When MnTa2S5 (Cmcm, #63) is calculated with r²SCAN+rVV10, the average volume per atom is 20.6 Å³ per atom.
When BaPdPtAl5 (Imm2, #44) is calculated with DFT (r2SCAN), the number of 5p electrons per barium atom in filled states is 5.9, the band center ε_5p − E_F of occupied Ba states is -13.25 eV, the number of 4d electrons per palladium atom in filled states is 9.3, the band center ε_4d − E_F of occupied Pd states is -4.23 eV, the number of 5d electrons per platinum atom in filled states is 9.1 and the band center ε_5d − E_F of occupied Pt states is -4.38 eV.
We ran r²SCAN+U+rVV10 on Fe3Br8 (C2/m, #12) and found that its shortest Fe–Br distance is 2.29 Å.
We ran DFT (r2SCAN) on TlBa2PaO6 (C2/m, #12) and found that its number of 6d electrons per protactinium atom in filled states is 1.8, its barycentre of the filled part of the Pa 6d band referenced to the valence band edge E_v is -2.94 eV, its number of 5f electrons per protactinium atom in filled states is 1.6, its barycentre of the filled part of the Pa 5f band referenced to the valence band edge E_v is -1.80 eV, its number of 2p electrons per oxygen atom in filled states is 4.9 and its barycentre of the filled part of the O 2p band referenced to the valence band edge E_v is -1.94 eV.
We ran DFT (r2SCAN) on Ca2RuO4 (Pbca) and found that its mean Ru spin magnetic moment including the spin polarization it induces is 2 μB.
We ran DFT (r2SCAN) on Cu6InGe (P-6m2, #187) and found that its zz component of the Ge electric-field-gradient tensor in its principal axis system is -2.23 ×10²¹ V/m², its asymmetry parameter η of the Ge EFG tensor is 0.00, its magnitude of the Ge quadrupole coupling constant is 10.6 MHz and its highest zero-field quadrupole resonance frequency of the Ge nuclei is 1.76 MHz.
We ran r²SCAN+rVV10 on tin-119 Mössbauer spectra of YSn2Te4 (Cmcm, #63) and found that its Sn isomer shift relative to CaSnO3 or SnO2 is 3.18 mm/s, its QS(Sn) is 0.54 mm/s, its zz component of the Sn electric-field-gradient tensor in its principal axis system is -6.42 ×10²¹ V/m² and its asymmetry parameter η of the Sn EFG tensor is 0.22.
We ran r²SCAN+rVV10 on Ba2Ir2SnSi (P4mm) and found that its elastic stiffness constant C11 is 114 GPa, its elastic stiffness constant C12 is 32.0 GPa, its elastic stiffness constant C13 is 15.5 GPa, its elastic stiffness constant C33 is 24.0 GPa, its elastic stiffness constant C44 is 10.5 GPa and its elastic stiffness constant C66 is 58.3 GPa.
We ran DFT (r2SCAN) on Y2Pt6Al (C2/m, #12) and found that its calculated SOC-corrected band gap is 0.00 eV.
We ran r²SCAN+rVV10 shifted to the HSE06 gap on NpH4I5 (P1, #1) and found that its calculated E_onset − E_g is 0.18 eV, its photon energy hν at the 10 per micron onset of direct absorption is 2.01 eV, its optical absorption coefficient for vertical transitions at a wavelength of 589 nm is 8.2 per μm and its photovoltaic efficiency limit of a 0.5 μm film from direct optical transitions is 22.4 %.
When Ba2MnSi2O7Cl (P4bm, #100) is calculated with r²SCAN+U, the average QTAIM charge of Ba is 1.66 e, the average QTAIM charge of Mn is 1.87 e, the average QTAIM charge of Si is 3.31 e, the average QTAIM charge of O is -1.58 e and the average QTAIM charge of Cl is -0.77 e.
We ran DFT (r2SCAN) on Sr2Cu2CoO2S2 (I4/mmm, #139) and found that its magnitude of the Cu quadrupole coupling constant is 2.20 MHz, its highest zero-field quadrupole resonance frequency of the Cu nuclei is 1.10 MHz, its zz component of the Co electric-field-gradient tensor in its principal axis system is 2.81 ×10²¹ V/m², its asymmetry parameter η of the Co EFG tensor is 0.59, its magnitude of the Co quadrupole coupling constant is 28.5 MHz and its highest zero-field quadrupole resonance frequency of the Co nuclei is 5.89 MHz.
When KPbPdF6 (Imma, #74) is calculated with hybrid DFT (HSE06), the magnitude of the largest Pd magnetic moment within atomic spheres is 0.62 μB.
We ran r²SCAN+rVV10 on Rb2NaUTe4 (P2/m, #10) and found that its shortest U–Te distance is 2.93 Å, its shortest Na–Te distance is 3.20 Å and its shortest Rb–Te distance is 3.54 Å.
When La3Si6N11 (P4bm, #100) is calculated with DFT (r2SCAN), the energy separation between the two highest valence bands is 0.12 eV.
We ran r²SCAN shifted to the HSE06 gap on K2S2O5 (P21/m, #11) and found that its photon energy hν at the 1 per micron onset of direct absorption is 4.80 eV, its calculated E_onset − E_g is 0.05 eV, its photon energy hν at the 10 per micron onset of direct absorption is 4.88 eV, its optical absorption coefficient for vertical transitions at a wavelength of 589 nm is 0.00 per μm and its photovoltaic efficiency limit of a 0.5 μm film from direct optical transitions is 0.0 %.
When C11H9AgCl4N2O2 (P21) is calculated with r²SCAN+rVV10, the average Bader volume per Ag atom is 22.1 Å^3, the average Bader volume per C atom is 8.4 Å^3, the average Bader volume per O atom is 16.4 Å^3, the average Bader volume per N atom is 10.6 Å^3, the average Bader volume per H atom is 6.2 Å^3 and the average Bader volume per Cl atom is 27.6 Å^3.
When Fe5IrPt2 (I4/mmm, #139) is calculated with DFT (r2SCAN), the Fermi-level DOS projected onto Fe 3d orbitals (per eV per Fe atom) is 0.86, the Fermi-level DOS projected onto Ir 5d orbitals (per eV per Ir atom) is 0.33 and the Fermi-level DOS projected onto Pt 5d orbitals (per eV per Pt atom) is 0.32.
When BaAu3Sn4 (P4/mmm) is calculated with DFT (r2SCAN), the real part of the dielectric constant at a wavelength of 633 nm is -6.4 and the imaginary permittivity ε″ at 633 nm is 19.
We ran hybrid DFT (HSE06) on EuCdSn (P63mc, #186) and found that its calculated bandgap energy is 0.00 eV.
When ZrNbMo2 (P4/mmm, #123) is calculated with DFT (r2SCAN), the shortest Nb–Mo distance is 2.79 Å and the shortest Zr–Mo distance is 2.89 Å.
When NaY(IO3)4 (Cc, #9) is calculated with r²SCAN+rVV10, the shortest I–O distance is 1.80 Å, the shortest Y–O distance is 2.26 Å and the shortest Na–O distance is 2.30 Å.
We ran DFT (r2SCAN) on RaGa2 (P6/mmm, #191) and found that its zz component of the Ra electric-field-gradient tensor in its principal axis system is -20.6 ×10²¹ V/m², its asymmetry parameter η of the Ra EFG tensor is 0.00, its zz component of the Ga electric-field-gradient tensor in its principal axis system is 4.67 ×10²¹ V/m², its asymmetry parameter η of the Ga EFG tensor is 0.00, its magnitude of the Ga quadrupole coupling constant is 19.3 MHz and its highest zero-field quadrupole resonance frequency of the Ga nuclei is 9.66 MHz.
When Zr2VAlN (P4/mmm, #123) is calculated with DFT (r2SCAN), the average interband contribution to Im(ε) in the 800–2500 nm range is 26.